## Ba-Au-Sn compound BaAuSn [P6₃/mmc, #194]
MS-PBEl results
remark: doubtful: it includes the strain energy of another functional's geometry
ΔH_f: -0.76 eV/atom

## ruthenium sulfide RuS [P4/nmm, #129], isolated sheet, number of layers: 1
HSE06+D3(BJ) results
remark: doubtful: it includes the strain energy of another functional's geometry
ΔH_f: -0.29 eV/atom

## Ge1 Mg1 Sb2 [I4̄2d, #122]
hybrid DFT (HSE06) results
ΔH_f: -0.13 eV/atom

## Ti-Zn-Al-Ga compound Ti₄Zn₂AlGa₅ [Cm, #8]
hybrid DFT (HSE06) results
ΔH_f: -0.47 eV/atom

## potassium silver hydride K₃AgH₄ [Imm2, #44]
hybrid DFT (HSE06) results
ΔH_f: -0.10 eV/atom

## Ag1 S1 Sc1 Se2 Sr1 [Cmcm, #63]
BLYP results
ΔH_f: -1.55 eV/atom

## manganese cobalt oxide Mn₂CoO₆ [C2/m, #12], isolated sheet, number of layers: 1
rVV10 results
remark: not the ground state
ΔH_f: -1.46 eV/atom

## Ag2 Cu1 In1 Se4 Ti1 [P4̄2m, #111]
hybrid DFT (HSE06) results
ΔH_f: -0.61 eV/atom

## Ge1 Pb3 Se2 Sn4 Te6 [Pm, #6]
DFT (PBEsol) results
ΔH_f: -0.32 eV/atom

## Mg-La-Sc compound Mg₅La₂Sc [I4/mmm, #139]
MACE-MPA-0 (machine-learned potential) results
ΔH_f: -0.05 eV/atom

## Ti-Nb-Mo-Zn compound TiNbMoZn [P4mm, #99]
DFT (PBEsol) results
ΔH_f: -0.15 eV/atom

## zinc mercury bismuth iodide ZnHg₂BiI₃ [Pm, #6]
DFT (r2SCAN) results
ΔH_f: -0.36 eV/atom

## cesium indium chromium iodide Cs₂InCrI₆ [Fm3̄m, #225]
optPBE-vdW results
remark: not the ground state; doubtful: it includes the strain energy of another functional's geometry
ΔH_f: -1.22 eV/atom

## Al2 N1 P1 [Pmc2₁, #26]
hybrid DFT (HSE06) results
ΔH_f: -0.91 eV/atom

## BaMg2Au [Cmcm]
PET-OMAD-S (machine-learned potential) results
ΔH_f: -0.43 eV/atom

## Ta3As [I-4]
DFT (PBEsol) results
ΔH_f: -0.36 eV/atom